DFT results

- aluminium niobate (AlNbO4) (space group F-43m, #216): SOGGA11 (remark: doubtful) hole mass (harmonic mean over directions) 2.552 m_e
- Si2CGe (space group P63mc), -1.5% biaxial strain in the (0001) plane: PET-OMAD-S (machine-learned potential) volume 14.7 Å³/atom
- Mg3NiO4 (space group Pm-3m), +3% uniaxial strain along [110], other dimensions held: PBEsol+DMFT largest lasting moment of a d shell in the paramagnet 1.880 μB, largest instantaneous moment of a d shell 1.911 μB
- CdBeSSe (space group Pmn21, #31), under biaxial strain of +2.4% in the (001) plane: DD-r2SCANH theoretical band gap 3.46 eV
- MgRhCu2 (space group P4/mmm, #123): PET-OMat-S (machine-learned potential) formation energy -0.20 eV/atom
- ZrMoN2 (space group P-6, #174): DFT-LDA (remark: doubtful: it includes the strain energy of another functional's geometry) formation energy -1.41 eV/atom
- KNaCdTe2 (space group I-4m2, #119): WC volume 32.7 Å³/atom
- BaAuSi (space group Pmma, #51), in the SrAuSi lattice: DFT-LDA (remark: doubtful) density of states within about 0.2 eV of the Fermi level 0.380 states/eV per atom
- SrTiIrGa (space group F-43m): SCAN volume 17.7 Å³/atom
- HfMoS3Te (space group P3m1, #156), under biaxial strain of -0.8% in the (0001) plane: HSEsol density of states within about 0.2 eV of the Fermi level 0.221 states/eV per atom
- PSe2 (space group C2, #5): HSE06+D3(BJ) volume 24.0 Å³/atom
- Hf2ZrRh (space group P4/mmm, #123), -0.8% uniaxial deformation along [110]: DFT (PBEsol) density of states within about 0.2 eV of the Fermi level 0.896 states/eV per atom, mean Fermi velocity 3.588 10⁵ m/s, energy relative to the unstrained cell 0.546 meV/atom, uniaxial stress, positive in tension -1.100 GPa